wurtzite AlN, ($\mathrm{H_{i}}$–$\mathrm{Ti_{Al}}$) defect complex, charge -2, spin 1, about Cs symmetry, nucleus: H with 1 Ti at 1.76 Å and 2 Al at 1.78 Å, part of the defect, 1.76 Å from the atom with the most spin by hybrid DFT (HSE06) → ¹H HFC A$_{xx}$ (principal value of smallest magnitude) 1.71 MHz, intermediate-magnitude principal value of the ¹H hyperfine tensor -26.5 MHz, strongest principal component of the ¹H hyperfine interaction -26.5 MHz